Simulation summary

At the r2SCAN on r2SCAN+rVV10 geometries level, a free-standing ZrO2 slab (parent phase: monoclinic P21/c, orientation: (111), cation layers: 6) (bare, doped with 1 Si for Zr per 49 Å² cell, dopants in the middle layers) (remark: not checked against measurements) shows a silicon doping energy ΔE for film + SiO2 (α-cristobalite) → doped film + ZrO2 (monoclinic) of 2.110 eV per Si and a vacuum-level step change abs(ΔE_vac(doped) − ΔE_vac(undoped)) of 0.42 eV.
According to PBEsol on r2SCAN+rVV10 geometries, an isolated slab with 6 metal-atom layers built from bulk P42/nmc Hf0.5Zr0.5O2 in the (101) orientation (indexed on a 3.6 × 3.6 × 5.2 Å cell, Hf and Zr in alternate planes, bare, doped with 1 Si for Hf per 45 Å² cell, dopants in the outermost cation layer) (remark: not checked against measurements; the doped film is only metastable) has a silicon doping energy ΔE for film + SiO2 (α-cristobalite) → doped film + HfO2 (monoclinic) of 0.474 eV per Si and a doping-induced shift of the dopant-side vacuum level relative to the far-side vacuum level of 0.11 eV.